First-principles data

β-Si3N4(0001) with 6.0 NH2 and 6.0 NH per nm², band of the bend of NH bonded to two Si (the lower in wavenumber of 2 such; 3 modes per cell) at the reacting site before the step N-H* + HfBr4 → N-HfBr3* + HBr, 1.5 nm² cell
functional: GGA-PBEsol
remark: not checked against measurements
IR band intensity per simulation cell (electric field along the surface normal): 18 km/mol

Si(100)-p(2×2) (clean, buckled dimers), band of the Si-Cl stretch of Cl bonded to Si (2 modes per cell) at the reacting site after the step HfCl3* → HfCl2* + Cl* (earlier: HfCl4 dissociates at its bond to Cl), 1.2 nm² per periodic cell
functional: r²SCAN+rVV10
remark: not checked against measurements; the product may have lower forms
IR band intensity per simulation cell (electric field along the surface normal): 33 km/mol

Q³ α-cristobalite SiO2(101) surface (4.9 SiOH nm⁻²), band of the symmetric C-H stretch of CH3 bonded to Si (3 modes per cell) at the reacting site before the step O-SiMe3* + WF6 → O-WF5* + SiMe3F (earlier: SiMe3(NMe2) binds at O-H and loses NMe2 as HNMe2), 1.6 nm² per periodic cell
functional: GGA-PBEsol
remark: not checked against measurements; rough, from few k-points
IR band intensity per simulation cell (sum over both field directions parallel to the surface): 7.0 km/mol

amorphous InGaZnO4 with 6.9 OH/nm², band of the antisymmetric deformation of CH3 bonded to Si (4 modes per cell) at the reacting site before the step O-H* + O-SiMe2(NMe2)* → (O)2SiMe2* + HNMe2 (earlier: SiMe2(NMe2)2 binds at O-H and loses NMe2 as HNMe2), 1.2 nm² per periodic cell
functional: GGA-PBEsol
remark: not checked against measurements; one small patch, and a learned potential made the glass; rough, from few k-points
IR band intensity per simulation cell (sum over both field directions parallel to the surface): 26 km/mol

pristine Mo(110) slab, band of the symmetric Mo-C stretch of CH3 bonded to three Mo (one mode per cell) at the reacting site after the step OMe* → O* + CH3* (earlier: OMe is adsorbed alone), 1.1 nm² per periodic cell
functional: GGA-PBEsol
remark: not checked against measurements; the product may have lower forms
IR band intensity per simulation cell (electric field along the surface normal): 0.2 km/mol

bare Ru(0001), band of the C-H stretch of CH3 bonded to C (the lower in wavenumber of 2 such; 2 modes per cell) at the reacting site after the step SiH3(NiPr2) → SiH3* + NiPr2*, 1.0 nm² cell
functional: r²SCAN+rVV10
remark: not checked against measurements; the product may have lower forms
IR band intensity per simulation cell (electric field along the surface normal): 13 km/mol

aminated monoclinic HfO2(001) with surface densities of 3.8 bridging NH2/nm² and 3.8 bridging OH/nm², band of the Hf-N stretch of NH bonded to two Hf and Mo (mixed with the antisymmetric Hf-O stretch of OH bonded to two Hf; bend of OH bonded to two Hf and Mo; one mode per cell) at the reacting site after the step N-H* + MoO2Cl2 → N-MoO2Cl* + HCl, 1.1 nm² per periodic cell
functional: GGA-PBEsol
remark: not checked against measurements; the product may have lower forms; less sure, as it couples to atoms that were held
IR band intensity per simulation cell (electric field along the surface normal): 0.2 km/mol

(0001)-oriented hexagonal La2O3 with a hydroxylated surface (OH coverage: 10.0 nm⁻²), band of the O-H stretch of weakly hydrogen-bonded OH bonded to three La (the higher in wavenumber of 2 such; one mode per cell) at the reacting site before the step O-HfCl3* + H2O → O-HfCl2(OH)* + HCl (earlier: HfCl4 binds at O-H and loses Cl as HCl), 1.2 nm² per periodic cell
functional: rev-vdW-DF2
remark: not checked against measurements; one of several forms of this termination
IR band intensity per simulation cell (electric field along the surface normal): 15 km/mol

p(2×2)-O on Ir(111) at a quarter monolayer in fcc hollows, band of the C-C stretch of CH bonded to two C and Ru (mixed with the bend of CH bonded to two C and Ru; the 2nd highest in wavenumber of 4 such; 5 modes per cell) at the reacting site after the step Ru(EtCp)2 → C14H17Ru* + H* (Ru(EtCp)2 dissociates at a C-H bond of an ethyl's CH3), 1.0 nm² per periodic cell
functional: GGA-PBEsol
remark: not checked against measurements; the product may have lower forms
IR band intensity per simulation cell (electric field along the surface normal): 1.0 km/mol